Calculated properties

4H-SiC, beryllium-scandium pair ($\mathrm{Be_{Si}}$–$\mathrm{Sc_{Si}}$), 4H polytype, charge -2, spin 1/2, on the hexagonal site of Si and the quasi-cubic site of Si, about Cs symmetry, nucleus: C with 2 Si at 1.83 Å, 1 Be at 1.88 Å and 1 Sc at 2.11 Å, with the most spin by HSE06 -> isotropic ¹³C hyperfine coupling constant 72.5 MHz, dipolar ¹³C hyperfine coupling constant T (A∥ = a$_{iso}$ + 2T) 56.7 MHz, atomic spin population (Voronoi partitioning) 0.607 electrons, integrated s spin density inside the atomic PAW sphere 0.021 electrons, PAW-sphere p spin population of the atom 0.322 electrons
C (space group No. 227), substitutional lithium, charge -1, spin 1, about Cs symmetry, nucleus: C with 4 C at 1.53 to 1.55 Å, 2.38 Å from the atom with the most spin, mean of 4 alike by r2SCAN on HSE06 geometries (remark: in a test radical the isotropic part was over 25% off the all-electron value) -> isotropic ¹³C hyperfine coupling constant 15.3 MHz, dipolar ¹³C hyperfine coupling constant T (A∥ = a$_{iso}$ + 2T) 2.50 MHz